DFT results

## cubic InPO4 (indium phosphate) [No. 216]
r²SCAN results
remark: doubtful
direction-averaged hole mass m_h (harmonic mean): 4.088 m_0

## cubic Al4Sb3As [No. 215]
r²SCAN results
direction-averaged hole mass m_h (harmonic mean): 0.208 m_0
highest zone-center phonon frequency of the computed cell: 357.1 cm-1
mixing energy relative to AlAs and AlSb in the F-43m structure: 26.66 meV per atom

## Sc3Br2ClI6 [Cm]
r2SCAN+D3(BJ) results
remark: doubtful
direction-averaged hole mass m_h (harmonic mean): 1.825 m_0

## Ba2GaTaO6 [Fm-3m]
HSE results
remark: doubtful
direction-averaged hole mass m_h (harmonic mean): 1.267 m_0

## YSc2In3N6 [P-3m1]
rMS-RPBEl results
direction-averaged hole mass m_h (harmonic mean): 0.435 m_0

## monoclinic BaSr5Se3Te3 [No. 8]
r2SCAN+rVV10 results
direction-averaged hole mass m_h (harmonic mean): 0.443 m_0
mixing energy relative to Ba2SeTe and Sr2SeTe in the R-3m structure: 7.702 meV per atom

## rhombohedral Al5As4Sb [No. 160]
GGA-PBEsol results
direction-averaged hole mass m_h (harmonic mean): 0.269 m_0
Voigt–Reuss–Hill shear modulus: 36.68 GPa
E_VRH: 93.11 GPa
stiffness matrix element C11: 122.5 GPa
stiffness matrix element C12: 42.20 GPa

## AlAsSiS [P3m1]
PBEsol+D3 results
direction-averaged hole mass m_h (harmonic mean): 0.450 m_0

## tetragonal RbMg4P2Sb [No. 123]
r²SCAN results
direction-averaged hole mass m_h (harmonic mean): 1.038 m_0

## tetragonal GaAl4As5 [No. 82]
MN15-L results
direction-averaged hole mass m_h (harmonic mean): 0.289 m_0

## monoclinic Rb2AuInBr4 [No. 10]
GGA-PBEsol results
direction-averaged hole mass m_h (harmonic mean): 1.065 m_0
Voigt–Reuss–Hill shear modulus: 3.98 GPa
E_VRH: 10.51 GPa
Poisson's ratio (Voigt–Reuss–Hill average): 0.319
longitudinal sound speed in the polycrystalline material: 1.827 km/s

## SrSbBiO6 [P312]
optPBE-vdW results
direction-averaged hole mass m_h (harmonic mean): 3.796 m_0
Voigt–Reuss–Hill shear modulus: 39.61 GPa
E_VRH: 102.4 GPa
stiffness matrix element C11: 182.9 GPa
stiffness matrix element C12: 90.25 GPa

## trigonal MgTlSbCl6 [No. 149]
rVV10+SOC results
remark: doubtful: it relaxed to a cell whose proportions differ from the given one's by over 8%
direction-averaged hole mass m_h (harmonic mean): 1.888 m_0
Voigt–Reuss–Hill shear modulus: 6.44 GPa
E_VRH: 17.53 GPa
stiffness matrix element C11: 40.59 GPa
stiffness matrix element C12: 27.54 GPa

## orthorhombic Tl2PdCl3Br [No. 38]
r²SCAN results
direction-averaged hole mass m_h (harmonic mean): 0.589 m_0

## orthorhombic Sr3CaS3O [No. 38]
GGA-PBEsol results
direction-averaged hole mass m_h (harmonic mean): 0.714 m_0
Voigt–Reuss–Hill shear modulus: 28.56 GPa
E_VRH: 68.92 GPa
highest zone-center phonon frequency of the computed cell: 312.0 cm-1
mixing energy relative to Sr3CaO4 and Sr3CaS4 in the Cmmm structure: 109.2 meV per atom
Poisson's ratio (Voigt–Reuss–Hill average): 0.206

## monoclinic Ag2Cd2I5Cl [No. 8]
GGA-PBEsol results
remark: doubtful
direction-averaged hole mass m_h (harmonic mean): 0.762 m_0

## KTlGeCl6 [F-43m]
LDA+SOC results
remark: doubtful
direction-averaged hole mass m_h (harmonic mean): 1.194 m_0

## hexagonal CsLiTe [No. 187]
LDA results
remark: doubtful
direction-averaged hole mass m_h (harmonic mean): 0.868 m_0

## monoclinic K2CaCd2Te4 [No. 12]
PBEsol+D3 results
direction-averaged hole mass m_h (harmonic mean): 0.528 m_0

## tetragonal Mg2CdZn2Se5 [No. 119]
r²SCAN results
direction-averaged hole mass m_h (harmonic mean): 0.413 m_0

## hexagonal LiTiNO [No. 187]
r²SCAN results
direction-averaged hole mass m_h (harmonic mean): 1.143 m_0

## trigonal Zn2SeTe [No. 156]
r²SCAN results
direction-averaged hole mass m_h (harmonic mean): 0.277 m_0

## Ba2LaAgF8 [I4/mmm]
GGA-PBEsol results
remark: doubtful
direction-averaged hole mass m_h (harmonic mean): 7.724 m_0

## tetragonal AgCuZnSiS4 [No. 82]
SOGGA11 results
remark: doubtful
direction-averaged hole mass m_h (harmonic mean): 0.566 m_0

## tetragonal Al2TeSe4 [No. 87]
r²SCAN results
direction-averaged hole mass m_h (harmonic mean): 0.958 m_0
highest zone-center phonon frequency of the computed cell: 417.5 cm-1
mixing energy relative to Al2Se5 and Al2Te5 in the I4/m structure: -113.5 meV per atom

## Pb5S2Se3 [Immm]
HSE results
remark: doubtful
direction-averaged hole mass m_h (harmonic mean): 0.137 m_0

## YNbO4 [P2/c]
r²SCAN results
direction-averaged hole mass m_h (harmonic mean): 1.776 m_0
highest zone-center phonon frequency of the computed cell: 804.9 cm-1

## monoclinic CsK2H6N3 [No. 8]
r²SCAN results
remark: doubtful
direction-averaged hole mass m_h (harmonic mean): 1.687 m_0

## tetragonal LuScCu2O2Te2 [No. 99]
GGA-PBEsol results
direction-averaged hole mass m_h (harmonic mean): 0.408 m_0
Voigt–Reuss–Hill shear modulus: 35.04 GPa
E_VRH: 92.89 GPa
stiffness matrix element C11: 177.3 GPa
stiffness matrix element C12: 52.14 GPa

## triclinic Al4Te3SeAt4 [No. 1]
TASK results
direction-averaged hole mass m_h (harmonic mean): 0.715 m_0

## tetragonal AgBGeO4 [No. 82]
GGA-PBEsol results
remark: doubtful
direction-averaged hole mass m_h (harmonic mean): 2.984 m_0

## rhombohedral CdLa2SiO6 [No. 148]
r²SCAN results
remark: doubtful
direction-averaged hole mass m_h (harmonic mean): 2.035 m_0